Task: estimate the r2SCAN+rVV10 result for Ga adatom on a free-standing 1T-ZrS2 monolayer containing a single top-layer S vacancy (initial adsorption site, atom arriving from below) (remark: the spin state depends on the k-mesh).
Answer: Hirshfeld magnetic moment of Ga 0.00 Bohr magnetons and M_tot 1 Bohr magnetons

Task: estimate the r2SCAN+rVV10 result for one Ga atom on substrate-free monolayer 1H-MoS2 with an isolated O_S point defect in the top S sublayer (where the adatom comes to rest after approaching the upper face) (remark: the spin state depends on the k-mesh).
Answer: Hirshfeld magnetic moment of Ga 0.00 Bohr magnetons and M_tot 1 Bohr magnetons